formula & symmetry & system & measured & theory & result \\
\hline
sodium nitrite & Imm2 & [001] axis strained uniaxially by +1.6% & unstrained NaNO2 (Imm2): optical gap = 3.14 eV (293 K) & WC & calculated E$_g$ (direct) 2.585 eV \\
In$_2$GaAlO$_6$ & Cm & -3% (001) biaxial strain & - & DFT (LDA) & calculated band gap 1.77 eV \\
hafnium(IV) oxide & - & two-dimensional (2D) nanosheet, biaxially strained in plane by +1.2% & - & PET-MAD-S 1.6 (machine-learned potential) & wavenumber of the lowest-lying optical phonon at the Brillouin zone centre (negative if imaginary) 250.5 1/cm \\
MoSSe & P-6m2 & [11-20] axis strained uniaxially by -0.5% & - & PBE+D3(BJ) & hole effective mass (harmonic mean over directions) 0.800 m₀; energy relative to the unstrained structure 0.336 meV atom⁻¹; applied uniaxial stress (σ > 0 for tension) -1.003 GPa \\